- CsMgPuSe3 in Cmcm: r2SCAN+rVV10 shifted to the HSE06 gap real part of the refractive index for E ∥ a at 589 nm 2.25, refractive index for 589 nm light polarised parallel to the b-axis 2.07, index of refraction along c at a wavelength of 589 nm 2.18
- Mg6Rh2Ir in P-3m1: r²SCAN optical dielectric constant (real part, 633 nm) -7.5, Im(ε) at 633 nm 17
- FeP$_3$ in P$\bar{1}$, triclinic: r2SCAN+SOC valence-band spin splitting 0.00 meV, valence-band spin-splitting constant 0.00 eV Å, spin splitting Δ$_{CB}$ 0.00 meV, spin-splitting strength α in the conduction band 0.00 eV Å
- Co6OF11 in Amm2: r2SCAN+U local magnetic moment on O 0.38 Bohr magnetons